Calculated properties

crystal  space group  case  measured  theory  remark  result
MoMnNi6  P-6m2  -  -  r2SCAN+rVV10  -  total magnetic moment per atom 0.65 μB per atom
RuCuAl2  P4/mmm, tetragonal  -  -  DFT-HSE06  -  DOS near EF (about ±0.2 eV) 0.201 states/eV per atom; avg. Fermi velocity vF 9.911 10⁵ m/s
AlGaIn6N6P2  Cm, monoclinic  -  -  SevenNet-0 (machine-learned potential)  -  bulk elastic modulus 92 GPa
CoNi12Ag3  P4/mmm, tetragonal  -  -  MS-B86bl  doubtful: it includes the strain energy of another functional's geometry  heat of formation 0.18 eV atom⁻¹
SrLiP  P63/mmc, hexagonal  using the SrLiAs cell parameters  -  optPBE-vdW  -  C33 59.56 GPa; C44 30.69 GPa; Poisson's ratio (Hill) 0.148; longitudinal sound velocity vl (polycrystalline) 5.059 km/s; aggregate shear-wave velocity VS 3.253 km/s; elastic-constant Debye temperature TD 368.1 K
Pd2AuBi4  R-3m, rhombohedral  -  -  MACE-MPA-0 (machine-learned potential)  -  Hill-averaged shear modulus GH 15.58 GPa; VRH Young's modulus 43.08 GPa; C11 80.26 GPa; C12 55.42 GPa; C13 48.59 GPa; C33 86.91 GPa
WZr2S4Se2  P-6m2  -  -  rev-vdW-DF2  -  heat of formation -1.16 eV atom⁻¹
CoAu4Cu5  P3m1, trigonal  -  -  DFT-r2SCAN  -  heat of formation 0.13 eV atom⁻¹
MnSeO4  Cmcm, orthorhombic  ε_biax = -0.75% in the (001) plane  unstrained MnSeO4 (α, NiSO4 type, Cmcm): ordered moment 4.76 μB (for Mn, 5 K, neutron diffraction)  DFT-PBEsol  -  highest spin magnetic moment among all atomic sites 4.428 μ_B; strain energy Es 0.715 meV atom⁻¹; average in-plane normal stress (+ tensile, − compressive) -0.963 GPa
Ti2ReSSe5  Cm, monoclinic  using the Mo2ReSSe5 cell parameters  -  HSE06+D3(BJ)  -  DOS near EF (about ±0.2 eV) 0.460 states/eV per atom
RhAsS  Pmn21, orthorhombic  -  -  GW (G₀W₀@HSE06)  -  computed smallest valence-to-conduction band gap at the same k-point 1.956 eV; 50th-percentile optical transition energy 4.218 eV
C4H9NSe3  P212121, orthorhombic  -  -  r2SCAN+D4  -  directionally averaged hole effective mass (harmonic mean) 1.317 mₑ